Simulation summary

| Formula | Space group | Case | Functional | Remark | Result |
|---|---|---|---|---|---|
| RuCoSi2 | P21 | +3.6% shear strain between [010] and [100] | PET-OMat-S (machine-learned potential) | - | strain energy per atom 5.306 meV atom⁻¹; shear stress τ 3.868 GPa |
| Zn₃Cd₄MgO₈ | Pm, monoclinic | -2.4% [001] uniaxial strain | SevenNet-0 (machine-learned potential) | - | strain energy per atom 1.962 meV atom⁻¹; uniaxial normal stress (compression negative) -1.762 GPa |
| ZrCo3B2 | P6/mmm | +2% uniaxial strain along [11-20] | DFT (PBEsol) | doubtful | strain energy per atom 3.489 meV atom⁻¹ |
| Zr₅SrBa₄O₁₅ | Cmmm, orthorhombic | +2.25% equibiaxial strain in (001) | rigid-ion Morse (force field) | - | strain energy per atom 18.10 meV atom⁻¹; average in-plane stress (tensile positive) 8.252 GPa |